Computed values

Compound; Theory; Remark; Gibbs free energy change on adsorption (harmonic) at 200 °C and 10 Pa [eV]; Gibbs free energy change on adsorption (harmonic) at 300 °C and 10 Pa [eV]; Gibbs free energy change on adsorption (harmonic) at 400 °C and 10 Pa [eV]
SiF2_ads on iridium (100); optB88-vdW//rev-vdW-DF2; the same calculation in rev-vdW-DF2 missed its lab check on binding energies; -2.03; -1.78; -1.52